| crystal | space group | system | method | remark | surface energy [J/m²] |
|---|---|---|---|---|---|
| Sr4SbAsO | I4mm | (101) surface | r2SCAN+rVV10 | - | 0.8 |
| Sm3FeAlS7 (11-21) | No. 173 | - | r²SCAN | may be polar | 0.8 |
| stannite CuZn2InSe4 (110) | - | - | r²SCAN | - | 0.4 |
| Ca4Ti4O11 (001) | No. 1 | - | r²SCAN | - | 1.1 |
| In2BiSe (10-10) | No. 164 | - | r2SCAN+rVV10 | - | 0.5 |
| HfNi5 (311) | No. 216 | - | r²SCAN | - | 2.5 |
| V7W2Mo2 (111) | No. 12 | - | r²SCAN | - | 3.0 |
| SrCd2As2 (0001) | No. 164 | - | r2SCAN+rVV10 | - | 0.7 |
| BiInTe (001) | No. 62 | - | r2SCAN+rVV10 | - | 0.4 |
| LiMgSbO4 (110) | No. 74 | - | r2SCAN+rVV10 | may be polar | 1.4 |
| Ag3BiTe4 (110) | No. 12 | - | r2SCAN+rVV10 | - | 0.4 |
| C18H5BO2NSClF10 (110) | No. 2 | - | r2SCAN+rVV10 | - | 0.1 |
| half-Heusler ScNiSb (111) | No. 216 | ISPIN = 1 | r²SCAN | may be polar | 1.8 |
| titanium(IV) oxysulfate (100) | No. 62 | - | r²SCAN | - | 0.5 |
| Ba3(AsO4)2 | R-3m | (0001) surface | r²SCAN | - | 0.5 |
| Ag6VF12 | R-3 | (11-20) surface | r²SCAN | - | 0.3 |
| MgNi4O8 (02-21) | No. 166 | - | r2SCAN+U | - | 1.4 |
| Sc3Ni2Zn3 (10-10) | No. 189 | ISPIN = 1 | r²SCAN | - | 1.5 |
| LiSrP (10-10) | No. 194 | - | r²SCAN | - | 0.7 |
| BaSrYNbO6 (210) | No. 216 | - | r²SCAN | - | 1.2 |
| Mg14GaAl (20-21) | No. 187 | - | r²SCAN | - | 0.7 |
| SrMg5Sn2 (121) | No. 71 | - | r²SCAN | - | 0.6 |
| GdNiSi2 (100) | No. 63 | - | r²SCAN | - | 1.6 |
| Ti2AlC MAX phase (10-10) | No. 194 | - | r²SCAN | - | 2.1 |
| Fe2Pt (111) | No. 227 | - | r²SCAN | - | 2.2 |
| MoCoP (112) | No. 62 | - | r²SCAN | - | 2.1 |
| TiTa2Fe8Al | P3m1 | (11-20) surface | r²SCAN | - | 2.6 |
| Co3Zn2Ge2 (01-15) | No. 166 | - | r²SCAN | - | 1.3 |
| Hg2P2O7·2H2O (010) | No. 2 | - | r2SCAN+rVV10 | - | 0.5 |
| Lu4Zr3O12 (1-20) | No. 2 | - | r²SCAN | - | 1.1 |
| Rb2Pb2O3 (110) | No. 199 | - | r2SCAN+rVV10 | may be polar | 0.6 |
| MgTa2N3 (11-22) | No. 193 | - | r²SCAN | - | 2.5 |